First-principles data

W2Mo in Fmmm was studied in MACE-MPA-0 (machine-learned potential), where its volume per atom equals 15.9 Å3/atom. rhombohedral ordered Cd0.8Hg0.2S in R3m, no. 160 was studied in DFT (PBEsol), where its directionally averaged hole effective mass (harmonic mean) equals 0.207 m_0, its Hill shear modulus equals 17.14 GPa, its Hill Young's modulus E_H equals 47.04 GPa, its elastic modulus C11 equals 90.55 GPa and its elastic modulus C12 equals 50.01 GPa. monoclinic ordered Hf0.5Ti0.5O2 in P21, no. 4 was studied in DFT (PBEsol), where its volume per atom equals 10.5 Å3/atom. Within DFT (PBE), a (110)-oriented surface of cubic PbGe in F-43m, no. 216 (9.1 Å film) is found to have a surface energy per unit area of 0.49 J m-2. triclinic VTaTi2O8 in P1, no. 1 was studied in DFT (PBE), where its enthalpy of formation equals -2.80 eV atom⁻¹. A 2D sheet of rhombohedral InYCl2 in R3m, no. 160 (3 layers) was studied in PBE+D3(BJ), where its mean nearest-neighbor separation equals 2.748 Å, its thickness between the outermost atoms equals 24.09 Å and its average layer-to-layer distance equals 9.026 Å. monoclinic Zn3MgCd4Se3Te5 in Pm, no. 6 was studied in DFT (PBEsol), where its CBM effective mass equals 0.08 m_0. Neutral C at an interstitial site in B1 zirconium mononitride (32-atom cell, N-rich) was studied in DFT (r2SCAN), where its ΔE_f equals 4.03 eV.